Computed values

Calculations on As5 Ga4 In2 P1 (P3m1) with DFT-PBEsol yield a bulk modulus B of 64 GPa.

With DFT-PBEsol, we obtain for TiNi5 (F-43m) a bulk modulus B of 217 GPa.

With PET-OMAD-S (machine-learned potential), we obtain for the calcium magnesium copper phosphide CaMgCu2P2 (P-3m1) a bulk modulus B of 83 GPa.

Calculations on TaV5W6 intermetallic (Immm) with DFT-PBEsol yield a bulk modulus B of 262 GPa.

Calculations on the vanadium gallium carbide V3GaC (Cmcm) with DFT-PBEsol yield a bulk modulus B of 197 GPa.

With PET-OMAD-S (machine-learned potential), we obtain for the cesium lead selenide CsPbSe3 (P-1) a bulk modulus B of 12 GPa.

With MACE-MPA-0 (machine-learned potential), we obtain for Ge4 Si1 Sn5 (Cm) a bulk modulus B of 46 GPa.

Calculations on RhNi3 (I4/mmm) with DFT-PBEsol yield a bulk modulus B of 237 GPa.

Calculations on the hafnium nickel silicide Hf2NiSi2 (C2/m) with DFT-PBEsol yield a bulk modulus B of 176 GPa.

With DFT-PBEsol, we obtain for Ru2AgCu3 intermetallic (Amm2) a bulk modulus B of 198 GPa.

With DFT-PBEsol, we obtain for the gold tin antimonide AuSn2Sb (R3m) a bulk modulus B of 66 GPa.

Calculations on the nickel aluminum gallium silicide Ni18Al4GaSi (I4/mmm) with PET-OMat-S (machine-learned potential) yield a bulk modulus B of 190 GPa.